Calculated properties

WC gives monoclinic scandium gallium aluminum oxide Sc2GaAlO6 in Cm, no. 8 (P = 2.5 GPa) (remark: doubtful) a hole mass (harmonic mean over directions) of 2.738 m_e. PBE0@PBE gives monoclinic tin tungsten oxide SnWO5 in Pm, no. 6 (+2.25% equibiaxial strain in (010), other strain components zero) a calculated smallest direct gap of 4.044 eV.